ordered Hf0.5Zr0.5O2 (space group No. 7), Sc_Hf–Ta_Hf center, alloy with ordered site occupancies, energetically preferred defect structure taken separately for each charge by DFT (r2SCAN) (remark: the supercell may bias an open shell's anisotropy; not checked against measurements) → minimum principal component of the elastic dipole tensor, charge state -1, Fermi level at the valence band maximum (positive for expansion) -3.6 eV, intermediate principal value of the force dipole tensor (elastic dipole, positive for dilation of the crystal) in the -1 charge state, EF at the valence band top 0.5 eV, largest principal value of the elastic dipole tensor in charge state -1 with the Fermi level at the VBM (positive for lattice expansion) 1.1 eV
zinc blende gallium arsenide, Mg_Ga–V_As center, lowest formation energy configuration for each q by DD-r2SCAN (remark: the spin is unsure) → minimum principal component of the elastic dipole tensor, charge state -2, Fermi level at the valence band maximum (positive for expansion) -14.9 eV, intermediate principal value of the force dipole tensor (elastic dipole, positive for dilation of the crystal) in the -2 charge state, EF at the valence band top -12.1 eV, largest principal value of the elastic dipole tensor in charge state -2 with the Fermi level at the VBM (positive for lattice expansion) 0.2 eV
sapphire (aluminum oxide), F_O–Zr_Al center, lowest formation energy configuration for each q by hybrid DFT (HSE06) (remark: the supercell may bias an open shell's anisotropy; not checked against measurements) → minimum principal component of the elastic dipole tensor, charge state -1, Fermi level at the valence band maximum (positive for expansion) 14.5 eV, intermediate principal value of the force dipole tensor (elastic dipole, positive for dilation of the crystal) in the -1 charge state, EF at the valence band top 26.4 eV, largest principal value of the elastic dipole tensor in charge state -1 with the Fermi level at the VBM (positive for lattice expansion) 38.1 eV
baddeleyite-type hafnia, Si_Hf–Ta_Hf center, lowest formation energy configuration for each q by DD-r2SCAN (remark: the supercell may bias an open shell's anisotropy; not checked against measurements) → algebraically smallest eigenvalue of Pij, the elastic dipole tensor, in the 0 charge state (positive if the crystal expands) -8.8 eV, P2 (q = 0), elastic dipole tensor eigenvalue with P1 ≤ P2 ≤ P3 (positive for expansion) -0.2 eV, maximum eigenvalue of the elastic dipole tensor Pij for q = 0 (positive = expansive) 1.8 eV
rutile SnO2 (space group P42/mnm), Bi on Sn's site, in its lowest form at each charge by DD-r2SCAN (remark: the supercell may bias an open shell's anisotropy; not checked against measurements) → algebraically smallest eigenvalue of Pij, the elastic dipole tensor, in the 0 charge state (positive if the crystal expands) 10.4 eV, P2 (q = 0), elastic dipole tensor eigenvalue with P1 ≤ P2 ≤ P3 (positive for expansion) 12.6 eV, maximum eigenvalue of the elastic dipole tensor Pij for q = 0 (positive = expansive) 16.0 eV
beta-Si3N4 (space group P63/m), Al on Si's site next to B on Si's site, in its lowest form at each charge by DD-r2SCAN (remark: the pair may not be bound; not checked against measurements) → minimum principal component of the elastic dipole tensor, charge state -2, Fermi level at the valence band maximum (positive for expansion) -5.5 eV, intermediate principal value of the force dipole tensor (elastic dipole, positive for dilation of the crystal) in the -2 charge state, EF at the valence band top -2.3 eV, largest principal value of the elastic dipole tensor in charge state -2 with the Fermi level at the VBM (positive for lattice expansion) -1.0 eV
bixbyite scandia, Al_i defect, minimum-energy geometry along the jump path by DFT (r2SCAN) (remark: a rival form or path lies close; not checked against measurements) → minimum principal component of the elastic dipole tensor, charge state +3, Fermi level at the valence band maximum (positive for expansion) 16.5 eV, intermediate principal value of the force dipole tensor (elastic dipole, positive for dilation of the crystal) in the +3 charge state, EF at the valence band top 17.9 eV, largest principal value of the elastic dipole tensor in charge state +3 with the Fermi level at the VBM (positive for lattice expansion) 21.1 eV
silicon-I, C_Si–Te_Si center, lowest formation energy configuration for each q by hybrid DFT (HSE06) → minimum principal component of the elastic dipole tensor, charge state +1, Fermi level at the valence band maximum (positive for expansion) -9.0 eV, intermediate principal value of the force dipole tensor (elastic dipole, positive for dilation of the crystal) in the +1 charge state, EF at the valence band top -9.0 eV, largest principal value of the elastic dipole tensor in charge state +1 with the Fermi level at the VBM (positive for lattice expansion) 6.9 eV